Formula	Symmetry	Method	Sizes of spin moments (with spin-orbit coupling, Nb) [μB]
Rb2NbI2Cl4	Fmmm	r²SCAN+rVV10	0.61